Simulation summary

Formula, Case, Method, Remark, Result
a-SiO2 (4.1 OH/nm²), "reaction O-[C5H13O2Si]* + HfCp(NMe2)3 → O-Hf(C5H5)(NMe2)2* + [C5H13O2Si]NMe2 (HfCp(NMe2)3 = (cyclopentadienyl)tris(dimethylamido)hafnium) at a full inhibitor layer of trimethoxy(propyl)silane (bound by Si(nPr)(OMe)3 + H* → SiC5H13O2* + CH4O; 2.8 per nm²), lateral cell area 1.45 nm², under 10 Pa of gas", transition-state theory on optB88-vdW//r2SCAN+rVV10, "not checked against measurements; from a constrained structure, not a true saddle; one patch of a glass that a learned potential made; the slab has a lower form; with estimated vibrations", base-10 logarithm of the unimolecular rate constant from the adsorbed state in s⁻¹ at 250 °C -33.5
amorphous Si3N4 with 4.3 NH2 and 4.3 NH per nm², "reaction [C5H7O2]* + Hf(MeCp)2Me(OMe) → Me* + [C5H7O2]Hf(MeCp)2(OMe) (Hf(MeCp)2Me(OMe) = methoxo(methyl)bis(methylcyclopentadienyl)hafnium) at a full inhibitor layer of acetylacetone (enol) (bound by Hacac + NH2* → C5H7O2* + NH3; 3.4 per nm²), less one molecule per cell,, 1.16 nm² cell, gas at 10 Pa", transition-state theory on HSE06-D3(BJ)//r2SCAN+rVV10, not checked against measurements; a higher saddle may lie on the way; an unconfirmed saddle; its edge-sharing tetrahedra may be unusually reactive; one patch of a glass that a learned potential made; the slab has a lower form; with estimated vibrations, base-10 logarithm of the unimolecular rate constant from the adsorbed state in s⁻¹ at 250 °C -25.1
a-HfO2 (6.7 OH/nm²), "reaction MoCl5 → MoCl4* + Cl* at a full inhibitor layer of aniline (bound by aniline + OH* → C6H6N* + H2O; 4.2 per nm²), lateral cell area 1.19 nm², under 10 Pa of gas", transition-state theory on HSE06-D3(BJ)//r2SCAN+rVV10, "not checked against measurements; an unconfirmed saddle; one patch of a glass that a learned potential made; the adsorbed precursor is ionized, so this holds only at about one per cell; with estimated vibrations", base-10 logarithm of the unimolecular rate constant from the adsorbed state in s⁻¹ at 400 °C -0.6
a-Al2O3 (7.2 OH/nm²), "reaction HfCp2Cl2 → Hf(C5H5)2Cl* + Cl* (HfCp2Cl2 = dichlorobis(cyclopentadienyl)hafnium), lateral cell area 1.11 nm², under 10 Pa of gas", transition-state theory on optB88-vdW//r2SCAN+rVV10, r2SCAN+rVV10 missed its lab check on sticking probabilities; one patch of a glass that a learned potential made; the slab has a lower form, base-10 logarithm of the unimolecular rate constant from the adsorbed state in s⁻¹ at 250 °C 10.9